Computed values

Q: What does r2SCAN+rVV10 give for the reaction MoCl5 → MoCl4* + Cl* on OH-terminated amorphous HfO2 (6.7 OH nm⁻²) (1.19 nm² periodic slab model) (remark: one patch of a glass that a learned potential made; other bonds change too)?
A: The Bader charge of the reacting Hf atom at the transition state is 2.73 e, the Bader charge of the reacting O atom at the transition state is -0.97 e, the Bader charge of the reacting Mo atom at the transition state is 2.25 e and the Bader charge of the reacting Cl atom at the transition state is -0.69 e.